Computed values

With DFT-LDA, we obtain for UFe2In in Fm-3m a density of states within about 0.2 eV of the Fermi level of 2.048 states/eV per atom, a mean Fermi velocity of 1.066 10⁵ m/s and a largest spin moment on one atom of 0.001 μB.
With r²SCAN+SOC, we obtain for Pt5Pd in P4/mmm a density of states within about 0.2 eV of the Fermi level of 1.610 states/eV per atom.